DFT results

## O-covered Ir(111) (0.25 ML, fcc sites, 2×2), surface Ir atom (bonded to 9 Ir, and to Si of the adsorbate; 1.2 Å below the adsorbate-free surface's top heavy atom) beside intact adsorbed SiH3, 0.98 nm⁻² coverage
r²SCAN ΔSCF on r²SCAN+rVV10 geometries results
remark: its lab check passed, but had no case like this; at best metastable, as a reacted form is lower
core-level Ir 4f7/2 binding energy (from the Fermi level, calibrated to one measured line): 60.22 eV
core-level Ir 4f7/2 binding-energy shift (relative to the substrate's own line): -0.59 eV
initial-state part of the Ir 4f7/2 shift (relative to the substrate's own line): -0.80 eV
final-state (screening) part of the Ir 4f7/2 shift (relative to the substrate's own line): 0.21 eV